## Ba$_2$SrI$_6$ in P-62m, #189
DD-RSH-CAM results
calculated bandgap: 4.47 eV

## Zr$_2$S in P6$_3$/mmc, #194, at a pressure of 2.5 GPa
PBEsol results
calculated bandgap: 0.00 eV

## LiErNiSn in F-43m, #216
HSE06 results
remark: doubtful
calculated bandgap: 0.51 eV

## LaLi$_2$Au$_3$ in P4/mmm, #123
HSE06 results
calculated bandgap: 0.00 eV